Computed values

We ran r2SCAN+rVV10 on a rearranged form of fluorinated hexagonal La2O3(0001), with F, after adsorbing 5.0 HF per nm² (1.20 nm² cell) (remark: a rebuilt layer, which a real surface needn't reach) and found that its valence band maximum of the slab's upper half relative to vacuum is -5.89 eV and its E_LUMO − E_vac for the upper half of the slab is -0.74 eV. We ran HSE06//r2SCAN+rVV10 on clean 4H-SiC(11-20) (1.07 nm² cell) and found that its valence band maximum of the slab's upper half relative to vacuum is -5.95 eV and its E_LUMO − E_vac for the upper half of the slab is -4.39 eV.